Sc-Hf-Zr compound ScHf2Zr4 (space group R-3m, #166), (11-20) face, 7.9 Å slab
functional: HSE06
computed band gap: 0.0 eV

Cu-Au-Sn compound CuAuSn (space group F-43m, #216), (110) face, 10.7 Å slab
functional: HSE06
computed band gap: 0.0 eV

Ru-Rh compound Ru3Rh (space group Imm2, #44), (100) face, 4.0 Å slab
functional: PBEsol
computed band gap: 0.0 eV

Au-Cu-Zn compound Au2CuZn4 (space group R-3m, #166), (0001) face, 20.4 Å slab
functional: r²SCAN
computed band gap: 0.0 eV